First-principles data

ScHf2In3 in P4/mmm
functional: DFT-r2SCAN
3d-projected local density of states at the Fermi level per eV per scandium atom: 0.73
5d-projected local density of states at the Fermi level per eV per hafnium atom: 0.79
5s-projected local density of states at the Fermi level per eV per indium atom: 0.018
5p-projected local density of states at the Fermi level per eV per indium atom: 0.17

Mn5SiV4 in P4/mmm
functional: DFT-r2SCAN
3d-projected local density of states at the Fermi level per eV per vanadium atom: 0.30
3d-projected local density of states at the Fermi level per eV per manganese atom: 0.32
3p-projected local density of states at the Fermi level per eV per silicon atom: 0.18

Ba3Pd7Pt2 in R-3m
functional: DFT-r2SCAN
5d-projected local density of states at the Fermi level per eV per barium atom: 0.11
4d-projected local density of states at the Fermi level per eV per palladium atom: 0.64
5d-projected local density of states at the Fermi level per eV per platinum atom: 1.30

Mg3MoPt12 in P4/mmm
functional: DFT-r2SCAN
4d-projected local density of states at the Fermi level per eV per molybdenum atom: 1.30
5d-projected local density of states at the Fermi level per eV per platinum atom: 0.81